Calculated properties

B3LYP-D4/C-PCM run on second intermediate in the aqueous cleavage of the Ge-O bond of Ge(OH)3-OSi(OH)3 (a cluster model of SiGe's oxide) by H2O2 (keeping its O-O bond), 3 further explicit waters, etchant at 1 mol/L, associative path; at this point: adduct finished: d(Ge–O) for the bond to the leaving group = 2.026 Å
B3LYP-D4/C-PCM run on first transition state in the aqueous cleavage of the Ge-O bond of Ge(OH)3-OSiH3 (a cluster model of SiGe's oxide) by HF, 3 further explicit waters, etchant at 1 mol/L, associative path; at this point: Ge-F forms and 2 H transfers finished: d(Ge–O) for the bond to the leaving group = 1.776 Å, modulus of the imaginary frequency ωi = 145 1/cm, germanium–fluorine separation along the forming bond = 2.452 Å, angle between the incoming and leaving groups at the reaction center = 178 degrees
B3LYP-D4/C-PCM run on fourth transition state in the aqueous cleavage of the Ge-O bond of Ge(OH)F2-OGe(OH)3 (a cluster model of GeO2) by HF, 3 further explicit waters, etchant at 1 mol/L, associative path; at this point: H transfer finished: d(Ge–O) for the bond to the leaving group = 2.104 Å, modulus of the imaginary frequency ωi = 519 1/cm
B3LYP-D4/C-PCM run on second intermediate in the aqueous cleavage of the Ge-O bond of GeF3-OGe(OH)3 (a cluster model of GeO2) by HF with H3O⁺, 3 further explicit waters, etchant at 1 mol/L, its parts already together, associative path; at this point: adduct finished: d(Ge–O) for the bond to the leaving group = 1.866 Å
B3LYP-D4/C-PCM run on intermediate in the aqueous cleavage of the Ge-O bond of GeH3-OH by F⁻, 3 further explicit waters, etchant at 1 mol/L, associative path; at this point: adduct finished: d(Ge–O) for the bond to the leaving group = 1.878 Å, new-bond length d(Ge–F) = 2.431 Å, angle θ between the newly formed bond and the bond to the leaving group (LG) = 177 degrees
B3LYP-D4/C-PCM run on first intermediate in the aqueous cleavage of the Ge-O bond of GeCl(OH)2-OGeH3 (a cluster model of GeO2) by HF with H3O⁺, 3 further explicit waters, etchant at 1 mol/L, its parts already together, associative path; at this point: adduct finished: d(Ge–O) for the bond to the leaving group = 1.795 Å, new-bond length d(Ge–F) = 1.851 Å, angle θ between the newly formed bond and the bond to the leaving group (LG) = 91 degrees
B3LYP-D4/C-PCM run on intermediate in the aqueous cleavage of the Ge-O bond of Ge(GeH3)3-OGeH3 (a cluster model of germanium's native oxide) by OH⁻, 3 further explicit waters, etchant at 1 mol/L, associative path; at this point: adduct finished: d(Ge–O) for the bond to the leaving group = 2.030 Å
B3LYP-D4/C-PCM run on third transition state in the aqueous cleavage of the Ge-O bond of Ge(OH)3-OSiH3 (a cluster model of SiGe's oxide) by acetic acid, 3 further explicit waters, etchant at 1 mol/L, associative path; at this point: Ge-O breaks finished: d(Ge–O) for the bond to the leaving group = 2.872 Å, modulus of the imaginary frequency ωi = 49 1/cm
B3LYP-D4/C-PCM run on third intermediate in the aqueous cleavage of the Ge-O bond of Ge(OH)F2-OGe(OH)3 (a cluster model of GeO2) by HF2⁻, 3 further explicit waters, etchant at 1 mol/L, associative path; at this point: adduct finished: d(Ge–O) for the bond to the leaving group = 2.007 Å
B3LYP-D4/C-PCM run on second intermediate in the cleavage of the Ge–O bond of the GeO₂ cluster model GeCl₂(OH)-OGeH₃ by OH⁻ in aqueous solution, 3 further explicit waters, etchant at 1 mol/L, associative path; at this point: adduct finished: d(Ge–O) for the bond to the leaving group = 1.826 Å
B3LYP-D4/C-PCM run on first transition state in the aqueous cleavage of the Ge-O bond of Ge(OH)3-OSi(OH)3 (a cluster model of SiGe's oxide) by acid hydrolysis with H3O⁺, 3 further explicit waters, etchant at 1 mol/L, associative path; at this point: Ge-O forms finished: d(Ge–O) for the bond to the leaving group = 1.765 Å, modulus of the imaginary frequency ωi = 79 1/cm, germanium–oxygen separation along the forming bond = 2.457 Å, angle between the incoming and leaving groups at the reaction center = 82 degrees
B3LYP-D4/C-PCM run on TS1 structure on the aqueous-phase pathway for Ge–O scission of GeCl(OH)₂-OGeH₃ (a molecular model of GeO₂) by the OH⁻ anion, 3 further explicit waters, etchant at 1 mol/L, associative path; at this point: Ge-O forms and 2 H transfers finished: d(Ge–O) for the bond to the leaving group = 1.789 Å, modulus of the imaginary frequency ωi = 874 1/cm, germanium–oxygen separation along the forming bond = 2.083 Å, angle between the incoming and leaving groups at the reaction center = 86 degrees
B3LYP-D4/C-PCM run on the first transition state in the aqueous cleavage of the Ge-O bond of Ge(OH)2F-OSiH3 (a cluster model of SiGe's oxide) by H2O2 (keeping its O-O bond), 3 further explicit waters, etchant at 1 mol/L, associative path; at this point: Ge-O forms and H transfer finished: d(Ge–O) for the bond to the leaving group = 1.794 Å, modulus of the imaginary frequency ωi = 471 1/cm, germanium–oxygen separation along the forming bond = 2.052 Å, angle between the incoming and leaving groups at the reaction center = 85 degrees
B3LYP-D4/C-PCM run on third transition state in the aqueous cleavage of the Ge-O bond of Ge(OH)3-OGeH3 (a cluster model of GeO2) by F⁻, 3 further explicit waters, etchant at 1 mol/L, associative path; at this point: Ge-O breaks finished: d(Ge–O) for the bond to the leaving group = 2.589 Å, modulus of the imaginary frequency ωi = 38 1/cm
B3LYP-D4/C-PCM run on first transition state encountered when HF and H₃O⁺ jointly cleave the Ge-O bond of GeCl₂(OH)-OGeH₃ (a cluster representing GeO₂) in aqueous solution, 3 further explicit waters, etchant at 1 mol/L, its parts already together, associative path; at this point: Ge-F forms and H transfer finished: d(Ge–O) for the bond to the leaving group = 1.768 Å, modulus of the imaginary frequency ωi = 193 1/cm, germanium–fluorine separation along the forming bond = 2.375 Å, angle between the incoming and leaving groups at the reaction center = 81 degrees
B3LYP-D4/C-PCM run on the fourth transition state in the aqueous cleavage of the Ge-O bond of Ge(OH)3-OGe(OH)3 (a cluster model of GeO2) by acid hydrolysis with H3O⁺, 3 further explicit waters, etchant at 1 mol/L, associative path; at this point: Ge-O breaks finished: d(Ge–O) for the bond to the leaving group = 2.380 Å, modulus of the imaginary frequency ωi = 76 1/cm
B3LYP-D4/C-PCM run on first intermediate in the aqueous cleavage of the Ge-O bond of GeH(GeH3)2-OH (a cluster model of germanium) by HF2⁻, 3 further explicit waters, etchant at 1 mol/L, associative path; at this point: adduct finished: d(Ge–O) for the bond to the leaving group = 2.007 Å, new-bond length d(Ge–F) = 2.185 Å, angle θ between the newly formed bond and the bond to the leaving group (LG) = 174 degrees
B3LYP-D4/C-PCM run on fourth intermediate in the aqueous cleavage of the Ge-O bond of GeF3-OGe(OH)3 (a cluster model of GeO2) by HF, 3 further explicit waters, etchant at 1 mol/L, associative path; at this point: adduct finished: d(Ge–O) for the bond to the leaving group = 2.096 Å